First-principles data

Task: estimate the r2SCAN result for the (100) surface of WB3 (space group C2/m).
Answer: surface formation energy 1.8 J m⁻²

Task: estimate the r2SCAN+rVV10 result for cesium metaborate(4 0 -1) (space group C2) (remark: perhaps lowered by a distortion).
Answer: surface formation energy 0.2 J m⁻²

Q: What does r2SCAN+rVV10 give for K1 P1 Zn1(0001) (space group P63/mmc) (different surface termination) (remark: may be polar)?
A: The surface formation energy is 1.0 J m⁻².

Task: estimate the r2SCAN+rVV10 result for the (20-1) surface of SrV2O6 (space group C2/m).
Answer: surface formation energy 0.5 J m⁻²